Simulation summary

[r²SCANh] trigonal YBi3Si6O18 (space group No. 143): calculated smallest direct band-gap energy E_g,dir = 5.13 eV, calculated energy gap including spin-orbit interaction = 4.79 eV, ρ = 5.15 g/cm³, energy above the lowest-energy combination of other phases = 27 meV atom⁻¹
[hybrid DFT (HSE06)] chalcopyrite silver gallium ditelluride: calculated smallest direct band-gap energy E_g,dir = 1.19 eV, ρ = 5.82 g/cm³, energy above the lowest-energy combination of other phases = -61 meV atom⁻¹; vs experiment: band gap = 1.32 eV (chalcopyrite, 300 K), density = 6.08 g/cm³ (chalcopyrite, 298 K)